{"formula": "CaF2", "sg": "Fm-3m", "case": "O on F's site next to a vacancy of F, charge 0, atom: Ca with 1 O at 2.21 Å and 6 F at 2.31 to 2.42 Å, 2.2 Å from the defect", "xc": "HSE06 ΔSCF on r2SCAN geometries", "remark": "such values missed their lab check, which had only other elements", "Ca 2p binding energy shift with respect to the pristine bulk [eV]": -1.07}